First-principles data

CH2C(O)CHCC adsorbed on the Al/Ru termination of RuAl(110) by optB88-vdW//rev-vdW-DF2 (remark: the same calculation in rev-vdW-DF2 missed its lab check) -> formation energy (against CH4(g), H2O(g) and H2(g)) 5.31 eV
rutile SnO2 in P42/mnm, Bi on Sn's site, charge 0, spin 1/2, about D2h symmetry, nucleus: O with 2 Sn at 2.05 Å and 1 Bi at 2.18 Å, 2.18 Å from the atom with the most spin, mean of 4 alike by r2SCAN on HSE06 geometries (remark: in a test radical the isotropic part was over 25% off the all-electron value) -> isotropic ¹⁷O hyperfine coupling a -74.2 MHz, axial ¹⁷O hyperfine coupling b (A∥ = a + 2b) -17.5 MHz
3C-SiC in F-43m, Zn on Si's site, net spin 1 μB at charge -1 and 0 μB at charge -2 by HSE06 + one-dimensional multiphonon theory (remark: such values missed their lab check badly, and real capture can be far faster) -> direct multiphonon capture cross-section at 300 K (electron capture at charge -1) 4.4e-19 cm², direct multiphonon capture cross-section at 150 K (electron capture at charge -1) 9.1e-20 cm², direct multiphonon capture cross-section at 450 K (electron capture at charge -1) 1.1e-18 cm², direct multiphonon capture coefficient at 300 K (electron capture at charge -1) 9.2e-12 cm³/s, activation energy of the capture cross-section near 300 K (electron capture at charge -1) 0.06 eV
Rh(111) slab, initially bare, with S surface coverage of 4.0 atoms per square nanometre, A = 0.75 nm² per surface cell by r2SCAN+rVV10 (remark: r2SCAN+rVV10's magnetism here may be an artefact) -> mean Bader charge (added S bonded to 3 Rh, in an hcp hollow) -0.28 e, mean S-Rh bond length (added S bonded to 3 Rh, in an hcp hollow) 2.243 Å